Simulation summary

DFT (PBE) run on Li2BiNbO6 (space group Amm2) finished: volume = 15.4 A^3/atom
PET-OMat-S (machine-learned potential) run on Fe5Ni (space group Cmmm), at 7.5 GPa finished: volume = 10.4 A^3/atom
DFT-LDA run on Ga4PAsSb2 (space group I-4) finished: effective mass of electrons = 0.04 m_e
RPBE run on CuIn4 (space group C2/m), at 1.5 GPa finished: density of states within about 0.2 eV of the Fermi energy = 0.428 states/eV per atom
DFT (PBE) run on La2CoGa7 (space group P-4m2) finished: cell parameter a = 4.295 angstrom, c-axis length = 10.73 angstrom
SevenNet-l3i5 (machine-learned potential) run on Ga2AlBN4 (space group Pm) finished: lowest zone-center optical phonon frequency (negative if imaginary) = -365.2 1/cm
RPBE run on Sr2TiNbO6 (space group P4/mmm), on the lattice of Sr2ZrNbO6 finished: density of states within about 0.2 eV of the Fermi energy = 0.256 states/eV per atom
revPBE run on ScAlN2 (space group R-3m) finished: hole effective mass (harmonic mean over directions) = 0.487 m_e
DFT (PBE) run on Ge2SSe, 2D sheet finished: calculated min. direct gap = 1.138 eV
r²SCAN+rVV10 run on brucite-type H2CoO2, -0.8% biaxial strain in the (0001) plane finished: cell parameter a = 3.095 angstrom, c-axis length = 4.543 angstrom, density = 4.095 g/cm3, average nearest-neighbor distance ⟨d_NN⟩ = 1.190 angstrom, minimum first-shell distance around O = 0.968 angstrom, maximum first-shell O–neighbour separation r_max = 0.968 angstrom [lab value: unstrained H2CoO2 (β, C6 type, P-3m1): density = 3.81 g/cm³; unstrained H2CoO2 (β, CdI2 type, P-3m1): a = 3.173, c = 4.64 Å (X-ray diffraction)]
PET-MAD-S 1.6 (machine-learned potential) run on Pb4SnTe5 (space group I4/mmm) finished: Hill-averaged shear modulus G_H = 20.25 GPa, E_Hill = 51.72 GPa, C11 = 65.42 GPa, C12 = 45.10 GPa, C13 = 5.38 GPa, C33 = 105.1 GPa
WC run on HfTi2VO8 (space group P2), +0.8% biaxial strain in the (010) plane finished: net magnetization = 0.08 μB per atom